Relaxed structures from a DFT study of Cu on Zn's site at the perfect screw dislocation in ZnSe (F-43m)

They can include metastable forms and reference structures, such as a clean host or a free molecule. Learned potentials proposed many of the starting structures, and made any amorphous part.

The defect in the dipole's cell (CuSe288Zn287, charge -1), relaxed in r2SCAN:
576
Lattice="21.2817 -19.6264 2.0022 20.5827 19.6264 -2.0039 0 0 16.0278" pbc="T T T"
Se 13.775 9.367 -0.851
Zn 30.052 10.222 -0.941
Zn 13.801 6.909 -0.705
Zn 27.736 6.983 -0.658
Se 27.725 9.439 -0.712
Zn 16.096 10.177 -0.682
Se 16.083 12.627 -0.723
Se 20.755 9.39 -0.567
Zn 23.067 10.226 -0.576
Se 23.058 12.683 -0.556
Zn 18.393 13.454 -0.581
Zn 25.373 13.511 -0.624
Se 18.461 6.095 -0.516
Se 25.424 6.163 -0.486
Zn 20.77 6.935 -0.463
Se 18.373 15.903 -0.471
Zn 20.67 16.744 -0.399
Zn 18.499 3.64 -0.31
Zn 25.469 3.712 -0.261
Se 23.168 2.867 -0.211
Se 20.587 19.192 -0.14
Se 20.993 -0.427 0.099
Zn 16.36 0.351 0.076
Zn 23.288 0.425 0.129
Se 14.093 -0.507 0.171
Zn 21.043 -2.877 0.34
Se 27.964 -0.362 0.291
Zn 30.275 0.492 0.323
Se 5.657 2.917 0.303
Se 18.743 -3.726 0.379
Se 25.703 -3.644 0.433
Zn 35.852 3.573 0.444
Zn 14.108 -2.93 0.544
Zn 28.024 -2.815 0.544
Zn 7.928 3.798 0.579
Se 33.599 2.693 0.684
Se 7.96 6.226 0.71
Se 30.385 -6.925 0.783
Se 32.689 -3.643 0.82
Zn 11.799 -6.175 0.911
Se 11.8 -3.734 0.937
Zn 31.233 6.923 0.934
Se 10.287 9.405 0.94
Zn 32.703 -6.087 0.959
Se 31.221 9.387 1.025
Zn 10.306 6.95 1.052
Zn 12.609 10.217 1.118
Se 9.463 -6.944 1.164
Zn 34.999 -2.853 1.307
Se 12.684 2.731 1.321
Se 14.965 6.064 1.335
Se 28.906 6.178 1.332
Se 17.266 9.356 1.34
Zn 26.557 10.253 1.308
Zn 14.912 13.453 1.263
Zn 7.099 -2.861 1.424
Se 24.241 9.427 1.424
Zn 19.579 10.19 1.428
Se 19.57 12.645 1.424
Se 26.553 12.713 1.358
Se 4.77 -3.653 1.527
Se 34.95 -0.442 1.544
Zn 14.987 3.595 1.536
Zn 17.279 6.899 1.462
Zn 24.255 6.97 1.512
Zn 21.879 13.48 1.457
Zn 28.934 3.728 1.557
Se 21.946 6.132 1.555
Se 21.855 15.936 1.586
Se 19.691 2.832 1.729
Se 6.892 -0.381 1.811
Zn 37.211 0.334 1.841
Se 26.635 2.893 1.765
Zn 21.991 3.68 1.764
Zn 2.281 0.428 1.89
Se 17.536 -0.466 2.103
Zn 12.797 0.29 2.08
Zn 19.821 0.39 2.074
Zn 22.293 -15.944 2.25
Se 24.467 -0.389 2.169
Zn 26.77 0.463 2.231
Zn 8.999 0.631 2.24
Se 20.007 -16.803 2.254
Zn 4.477 3.739 2.319
Se 22.279 -13.493 2.438
Se 22.218 -3.683 2.362
Zn 17.572 -2.914 2.373
Zn 24.525 -2.838 2.408
Se 37.114 2.774 2.37
Zn 17.614 -12.74 2.509
Zn 24.577 -12.64 2.5
Zn 19.924 -9.437 2.533
Se 19.926 -6.982 2.512
Zn 22.232 -6.135 2.498
Se 15.277 -3.76 2.539
Se 31.528 -0.337 2.527
Se 15.312 -13.576 2.636
Se 17.62 -10.281 2.606
Se 24.581 -10.19 2.558
Se 26.893 -6.9 2.607
Zn 15.28 -6.205 2.639
Se 29.204 -3.631 2.591
Se 9.143 3.007 2.607
Zn 26.891 -9.349 2.679
Zn 32.451 3.642 2.739
Zn 12.967 -9.461 2.815
Zn 29.218 -6.084 2.751
Zn 31.527 -2.78 2.771
Se 12.964 -7.009 2.885
Se 32.401 6.101 2.895
Se 33.871 -6.957 3.001
Zn 10.65 -2.853 2.968
Se 11.475 6.097 3.104
Zn 30.053 10.223 3.064
Zn 8.298 -6.102 3.205
Se 10.781 -0.452 3.229
Zn 11.527 3.636 3.224
Se 13.775 9.366 3.154
Se 36.181 -3.733 3.321
Zn 13.801 6.908 3.301
Zn 27.735 6.987 3.346
Se 27.724 9.443 3.296
Zn 16.096 10.173 3.324
Se 16.086 12.624 3.282
Se 8.304 -3.636 3.369
Se 20.755 9.39 3.44
Zn 23.067 10.226 3.43
Zn 18.396 13.449 3.426
Zn 25.373 13.511 3.383
Zn 38.478 -2.912 3.541
Zn 33.768 0.376 3.549
Se 18.461 6.095 3.491
Se 25.423 6.165 3.52
Zn 20.77 6.935 3.543
Se 23.059 12.683 3.451
Se 18.377 15.899 3.536
Zn 3.577 -2.855 3.562
Se 16.199 2.788 3.597
Se 30.131 2.922 3.563
Zn 20.675 16.742 3.608
Zn 18.499 3.64 3.696
Zn 25.465 3.715 3.745
Se 38.425 -0.471 3.816
Se 23.166 2.868 3.795
Se 3.456 -0.401 3.862
Zn 40.7 0.385 3.894
Zn 5.714 0.494 3.864
Se 20.593 19.19 3.872
Se 20.994 -0.426 4.106
Zn 16.36 0.351 4.082
Zn 23.29 0.427 4.136
Se 23.478 -16.757 4.231
Se 14.093 -0.507 4.178
Zn 18.813 -15.995 4.292
Zn 21.044 -2.875 4.347
Se 27.948 -0.361 4.298
Zn 30.225 0.525 4.326
Se 5.657 2.917 4.31
Se 18.744 -3.724 4.386
Se 25.705 -3.642 4.441
Zn 35.896 3.571 4.421
Se 18.801 -13.539 4.489
Se 25.756 -13.443 4.504
Zn 21.1 -12.69 4.453
Se 21.101 -10.236 4.532
Se 23.407 -6.936 4.514
Zn 18.755 -6.176 4.515
Zn 16.449 -9.47 4.625
Zn 23.406 -9.388 4.555
Se 16.451 -7.017 4.632
Zn 25.718 -6.093 4.589
Zn 14.108 -2.929 4.551
Zn 28.028 -2.819 4.556
Se 33.609 2.714 4.642
Zn 7.928 3.797 4.586
Zn 14.144 -12.745 4.669
Zn 28.059 -12.601 4.695
Se 28.066 -10.157 4.703
Se 7.96 6.226 4.717
Se 14.135 -10.285 4.792
Se 30.384 -6.925 4.79
Se 32.693 -3.657 4.84
Zn 30.398 -9.378 4.91
Zn 11.8 -6.174 4.919
Se 11.8 -3.733 4.944
Zn 31.224 6.93 4.94
Se 10.286 9.404 4.947
Zn 32.706 -6.107 4.968
Se 31.22 9.391 5.035
Zn 10.306 6.949 5.059
Zn 12.61 10.21 5.126
Se 9.463 -6.943 5.171
Zn 35.011 -2.908 5.309
Se 12.684 2.731 5.328
Se 14.965 6.064 5.342
Se 28.901 6.182 5.341
Se 17.267 9.354 5.347
Zn 26.556 10.254 5.316
Zn 14.915 13.442 5.27
Zn 7.099 -2.86 5.431
Se 24.24 9.428 5.431
Zn 19.579 10.188 5.435
Se 19.571 12.643 5.432
Se 26.553 12.714 5.365
Se 4.77 -3.653 5.533
Zn 14.987 3.594 5.543
Zn 17.28 6.897 5.469
Zn 24.253 6.972 5.518
Zn 21.88 13.479 5.464
Se 34.968 -0.477 5.583
Zn 28.927 3.734 5.555
Se 21.945 6.133 5.562
Se 21.857 15.935 5.594
Se 19.689 2.832 5.736
Se 6.892 -0.381 5.818
Zn 37.246 0.348 5.838
Se 26.631 2.896 5.77
Zn 21.989 3.681 5.771
Zn 2.287 0.428 5.899
Se 17.535 -0.466 6.11
Zn 12.796 0.29 6.087
Zn 19.82 0.39 6.08
Se 24.467 -0.388 6.177
Zn 26.767 0.467 6.247
Zn 8.999 0.631 6.247
Se 20.014 -16.801 6.261
Zn 22.3 -15.941 6.257
Zn 4.479 3.739 6.327
Se 22.281 -13.491 6.446
Se 22.218 -3.683 6.369
Zn 17.572 -2.914 6.38
Zn 24.525 -2.838 6.416
Se 37.115 2.774 6.373
Zn 17.615 -12.742 6.514
Zn 24.579 -12.639 6.507
Zn 19.924 -9.437 6.54
Se 19.926 -6.983 6.519
Zn 22.232 -6.135 6.505
Se 15.277 -3.76 6.546
Se 31.526 -0.339 6.544
Se 15.311 -13.582 6.637
Se 17.619 -10.283 6.612
Se 24.582 -10.189 6.566
Se 26.893 -6.9 6.615
Zn 15.28 -6.205 6.646
Se 29.207 -3.631 6.601
Se 9.142 3.007 6.614
Zn 26.892 -9.349 6.687
Zn 12.967 -9.46 6.823
Zn 29.219 -6.086 6.76
Zn 31.53 -2.785 6.792
Zn 32.396 3.632 6.8
Se 12.964 -7.008 6.893
Se 32.4 6.087 6.892
Se 33.872 -6.964 7.01
Zn 10.65 -2.854 6.976
Se 11.474 6.096 7.111
Zn 30.05 10.225 7.073
Zn 8.298 -6.102 7.213
Se 10.781 -0.452 7.236
Zn 11.527 3.635 7.232
Se 13.775 9.363 7.162
Se 36.184 -3.74 7.329
Zn 13.801 6.905 7.308
Se 27.723 9.443 7.304
Zn 16.097 10.17 7.331
Se 16.086 12.621 7.29
Se 8.304 -3.636 7.377
Zn 27.729 6.988 7.356
Se 20.755 9.389 7.448
Zn 23.067 10.225 7.438
Zn 18.396 13.448 7.433
Zn 25.373 13.511 7.391
Zn 38.484 -2.916 7.548
Se 18.46 6.095 7.499
Se 25.419 6.166 7.528
Se 23.058 12.683 7.459
Se 18.377 15.897 7.544
Zn 3.579 -2.856 7.569
Zn 33.733 0.381 7.585
Se 16.199 2.788 7.605
Se 30.106 2.897 7.566
Zn 20.77 6.934 7.551
Zn 20.674 16.741 7.615
Zn 18.498 3.64 7.704
Se 38.422 -0.474 7.823
Se 23.164 2.868 7.801
Zn 25.462 3.716 7.753
Se 3.458 -0.402 7.871
Zn 40.7 0.384 7.902
Zn 5.715 0.493 7.872
Se 20.59 19.189 7.879
Se 20.991 -0.427 8.113
Zn 16.36 0.351 8.09
Zn 23.286 0.426 8.144
Se 23.48 -16.757 8.24
Se 14.093 -0.507 8.185
Zn 18.821 -15.995 8.297
Se 27.952 -0.364 8.305
Se 5.657 2.916 8.318
Se 18.743 -3.726 8.393
Se 25.703 -3.644 8.447
Zn 21.042 -2.877 8.353
Zn 30.243 0.498 8.382
Zn 35.897 3.569 8.432
Se 18.8 -13.541 8.496
Se 25.756 -13.444 8.512
Zn 21.1 -12.691 8.46
Se 21.1 -10.237 8.539
Se 23.406 -6.937 8.52
Zn 18.754 -6.178 8.521
Zn 16.447 -9.474 8.631
Zn 23.405 -9.389 8.562
Se 16.449 -7.02 8.638
Zn 25.717 -6.095 8.596
Zn 14.108 -2.93 8.559
Zn 28.025 -2.82 8.567
Se 33.611 2.707 8.649
Zn 7.928 3.796 8.593
Zn 14.146 -12.754 8.674
Zn 28.059 -12.602 8.702
Se 28.065 -10.159 8.711
Se 7.959 6.224 8.724
Se 14.133 -10.294 8.797
Se 30.383 -6.928 8.798
Se 32.693 -3.665 8.85
Zn 30.398 -9.381 8.917
Zn 11.799 -6.174 8.927
Zn 31.221 6.923 8.945
Zn 32.705 -6.115 8.978
Se 11.8 -3.733 8.952
Se 10.285 9.402 8.954
Se 31.22 9.384 9.039
Zn 10.305 6.947 9.066
Zn 12.609 10.207 9.134
Se 9.463 -6.942 9.18
Zn 35.01 -2.916 9.321
Se 12.684 2.731 9.335
Se 28.9 6.176 9.346
Zn 26.555 10.254 9.324
Zn 14.914 13.44 9.278
Zn 7.099 -2.861 9.438
Se 14.965 6.064 9.35
Se 17.265 9.355 9.357
Se 24.24 9.427 9.439
Zn 19.578 10.189 9.443
Se 19.57 12.643 9.441
Se 26.552 12.713 9.373
Se 4.77 -3.653 9.542
Zn 17.279 6.898 9.477
Zn 24.253 6.971 9.528
Zn 21.878 13.479 9.472
Se 34.961 -0.487 9.576
Zn 14.987 3.594 9.55
Zn 28.925 3.728 9.572
Se 21.945 6.132 9.57
Se 21.855 15.935 9.602
Se 19.689 2.831 9.744
Se 6.892 -0.381 9.826
Se 26.627 2.892 9.775
Zn 21.989 3.68 9.779
Zn 37.239 0.344 9.851
Zn 2.284 0.427 9.906
Se 17.535 -0.467 10.118
Zn 12.797 0.29 10.094
Zn 19.82 0.389 10.089
Se 24.463 -0.39 10.182
Se 20.011 -16.803 10.27
Zn 22.298 -15.943 10.265
Zn 26.764 0.462 10.254
Zn 8.999 0.63 10.255
Zn 4.476 3.738 10.335
Se 22.215 -3.685 10.375
Zn 17.571 -2.915 10.387
Zn 24.521 -2.84 10.422
Se 37.108 2.77 10.383
Se 22.279 -13.493 10.453
Zn 17.615 -12.745 10.522
Zn 24.578 -12.641 10.514
Zn 19.922 -9.44 10.547
Se 19.924 -6.985 10.526
Zn 22.23 -6.137 10.512
Se 15.31 -13.587 10.644
Se 17.617 -10.286 10.619
Se 24.58 -10.191 10.572
Se 26.892 -6.902 10.622
Se 15.277 -3.762 10.553
Se 29.204 -3.634 10.608
Se 31.519 -0.342 10.553
Se 9.143 3.006 10.622
Zn 26.891 -9.351 10.694
Zn 15.279 -6.207 10.653
Zn 12.967 -9.464 10.829
Zn 29.217 -6.087 10.769
Zn 31.529 -2.788 10.802
Se 12.964 -7.012 10.899
Zn 32.368 3.637 10.854
Se 32.397 6.088 10.899
Se 33.871 -6.968 11.019
Zn 10.65 -2.854 10.983
Se 11.475 6.096 11.118
Zn 30.051 10.22 11.08
Zn 8.297 -6.102 11.221
Se 10.782 -0.453 11.243
Zn 11.527 3.636 11.239
Se 13.775 9.365 11.171
Se 36.183 -3.746 11.334
Zn 13.801 6.907 11.316
Se 27.723 9.441 11.31
Zn 16.095 10.176 11.34
Se 16.082 12.626 11.302
Se 8.304 -3.636 11.384
Zn 27.732 6.986 11.364
Zn 23.066 10.226 11.446
Zn 18.393 13.452 11.441
Zn 25.372 13.511 11.398
Se 18.461 6.095 11.506
Se 25.421 6.163 11.535
Se 20.754 9.389 11.455
Se 23.058 12.683 11.466
Zn 3.577 -2.856 11.577
Zn 38.479 -2.912 11.554
Zn 33.748 0.345 11.621
Se 16.199 2.787 11.612
Se 30.093 2.863 11.569
Zn 20.77 6.934 11.559
Se 18.371 15.9 11.552
Zn 20.668 16.742 11.623
Zn 18.499 3.64 11.711
Se 38.414 -0.475 11.832
Se 23.165 2.866 11.809
Zn 25.464 3.712 11.762
Se 3.456 -0.402 11.878
Zn 40.69 0.382 11.909
Zn 5.714 0.493 11.879
Se 20.587 19.19 11.885
Se 20.993 -0.428 12.12
Zn 16.36 0.35 12.097
Se 23.477 -16.758 12.248
Se 14.093 -0.507 12.192
Zn 23.289 0.424 12.152
Zn 18.815 -15.999 12.308
Se 27.943 -0.369 12.304
Se 5.657 2.916 12.325
Se 18.742 -3.727 12.4
Zn 21.042 -2.877 12.361
Se 18.797 -13.544 12.504
Se 25.755 -13.445 12.519
Zn 21.097 -12.694 12.468
Se 21.097 -10.24 12.546
Se 23.403 -6.94 12.527
Zn 18.753 -6.179 12.529
Se 25.697 -3.649 12.453
Zn 30.259 0.44 12.451
Zn 35.889 3.569 12.452
Zn 16.446 -9.475 12.639
Zn 23.403 -9.392 12.569
Se 16.448 -7.022 12.645
Zn 25.714 -6.098 12.603
Zn 14.108 -2.93 12.565
Zn 28.016 -2.821 12.572
Zn 7.928 3.797 12.6
Zn 14.145 -12.757 12.685
Zn 28.058 -12.603 12.709
Se 28.064 -10.161 12.718
Se 33.609 2.704 12.667
Se 7.959 6.225 12.731
Se 14.132 -10.296 12.804
Se 30.382 -6.931 12.805
Zn 30.397 -9.382 12.924
Zn 11.799 -6.175 12.933
Se 32.694 -3.666 12.852
Zn 32.702 -6.109 12.984
Se 11.8 -3.735 12.958
Zn 31.225 6.922 12.96
Se 10.286 9.404 12.961
Se 31.221 9.383 13.047
Zn 10.305 6.949 13.073
Zn 12.609 10.215 13.141
Se 9.463 -6.946 13.186
Zn 35.015 -2.879 13.316
Se 12.684 2.731 13.342
Zn 26.556 10.253 13.331
Zn 14.909 13.46 13.287
Zn 7.099 -2.86 13.445
Se 14.965 6.064 13.357
Se 28.903 6.172 13.351
Se 17.266 9.356 13.363
Se 24.24 9.427 13.446
Zn 19.578 10.19 13.45
Se 19.569 12.645 13.447
Se 26.553 12.712 13.379
Se 4.77 -3.653 13.549
Zn 17.279 6.899 13.484
Zn 24.255 6.97 13.534
Zn 21.878 13.481 13.479
Se 34.924 -0.487 13.613
Zn 14.987 3.595 13.557
Zn 28.93 3.722 13.566
Se 21.946 6.132 13.577
Se 21.854 15.936 13.608
Se 6.892 -0.381 13.833
Se 19.69 2.831 13.751
Se 26.631 2.887 13.783
Zn 21.991 3.679 13.787
Zn 37.184 0.336 13.853
Zn 2.281 0.427 13.913
Se 17.535 -0.467 14.125
Zn 12.797 0.29 14.101
Zn 19.82 0.389 14.095
Se 24.467 -0.391 14.191
Se 20.004 -16.805 14.281
Zn 22.291 -15.945 14.273
Zn 26.774 0.454 14.26
Zn 8.999 0.631 14.261
Zn 4.476 3.738 14.34
Se 22.215 -3.685 14.383
Zn 17.571 -2.915 14.394
Zn 24.522 -2.84 14.43
Se 37.092 2.769 14.405
Se 22.277 -13.495 14.46
Zn 17.613 -12.745 14.532
Zn 24.576 -12.642 14.522
Se 19.924 -6.985 14.533
Zn 22.23 -6.137 14.519
Se 31.537 -0.328 14.514
Se 17.617 -10.285 14.627
Se 24.579 -10.192 14.579
Zn 19.922 -9.44 14.555
Se 26.889 -6.905 14.628
Se 15.277 -3.761 14.56
Se 29.197 -3.639 14.61
Se 9.143 3.007 14.629
Se 15.308 -13.585 14.654
Zn 26.889 -9.352 14.701
Zn 15.279 -6.207 14.66
Zn 12.967 -9.464 14.837
Zn 29.214 -6.088 14.774
Zn 31.512 -2.75 14.777
Se 12.964 -7.011 14.906
Zn 32.412 3.609 14.866
Se 32.402 6.078 14.907
Se 33.87 -6.96 15.027
Zn 10.65 -2.854 14.99
Se 11.475 6.097 15.125
Zn 8.297 -6.103 15.227
Se 10.781 -0.453 15.25
Zn 11.527 3.636 15.246
Se 36.172 -3.728 15.35
Se 8.304 -3.637 15.39
Zn 3.576 -2.856 15.583
Zn 38.468 -2.907 15.562
Cu 33.744 0.351 15.599
Se 16.199 2.788 15.619
Se 30.103 2.898 15.579
Se 38.405 -0.469 15.831
Se 3.456 -0.402 15.884
Zn 40.681 0.382 15.913
Zn 5.713 0.493 15.886
Se 23.477 -16.758 16.253
Zn 18.793 -16.004 16.318
Se 18.796 -13.545 16.511
Se 25.756 -13.444 16.525
Zn 21.095 -12.694 16.475
Se 23.405 -6.938 16.534
Zn 18.754 -6.178 16.535
Se 21.098 -10.239 16.553
Zn 16.446 -9.473 16.646
Zn 23.404 -9.391 16.576
Zn 25.716 -6.095 16.609
Zn 14.142 -12.755 16.697
Zn 28.059 -12.601 16.716
Se 28.066 -10.158 16.724
Se 16.449 -7.02 16.652
Se 14.133 -10.292 16.811
Zn 30.399 -9.376 16.931
